Calculated properties

- Ni5Si2P3 (Pbca, orthorhombic): r2SCAN volume-normalized absorption cross section of a small nanosphere in water (400–700 nm) 14 μm²/μm³, volume-normalized absorption cross section of a small nanosphere in water (700–1350 nm) 4.8 μm²/μm³
- Ga3Pd3Sc (R-3, rhombohedral): r2SCAN volume-normalized absorption cross section of a small nanosphere in water (400–700 nm) 14 μm²/μm³, volume-normalized absorption cross section of a small nanosphere in water (700–1350 nm) 3.7 μm²/μm³
- Fe5ZrB2 (Immm, orthorhombic): r2SCAN volume-normalized absorption cross section of a small nanosphere in water (400–700 nm) 14 μm²/μm³, volume-normalized absorption cross section of a small nanosphere in water (700–1350 nm) 4.2 μm²/μm³
- VFeCoRu (Pmmm): r2SCAN volume-normalized absorption cross section of a small nanosphere in water (400–700 nm) 8.5 μm²/μm³, volume-normalized absorption cross section of a small nanosphere in water (700–1350 nm) 3.5 μm²/μm³
- LaRuIrB2 (I-4m2): r2SCAN volume-normalized absorption cross section of a small nanosphere in water (400–700 nm) 12 μm²/μm³, volume-normalized absorption cross section of a small nanosphere in water (700–1350 nm) 7.9 μm²/μm³
- Sc2Pt4SnSi (Amm2): r2SCAN volume-normalized absorption cross section of a small nanosphere in water (400–700 nm) 12 μm²/μm³, volume-normalized absorption cross section of a small nanosphere in water (700–1350 nm) 5.6 μm²/μm³
- PdCo3 (P63/mmc, hexagonal): r2SCAN volume-normalized absorption cross section of a small nanosphere in water (400–700 nm) 11 μm²/μm³, volume-normalized absorption cross section of a small nanosphere in water (700–1350 nm) 3.6 μm²/μm³
- In5Ag5Sr2 (Pmmm, orthorhombic): r2SCAN volume-normalized absorption cross section of a small nanosphere in water (400–700 nm) 19 μm²/μm³, volume-normalized absorption cross section of a small nanosphere in water (700–1350 nm) 5.4 μm²/μm³